First-principles data

With PBEsol, we obtain for ordered AgAl₀.₅In₀.₅O₂ (space group P3̄1m) a ΔE_mix vs. P63/mmc AgInO₂ and P63/mmc AgAlO₂ of 37.41 meV atom⁻¹.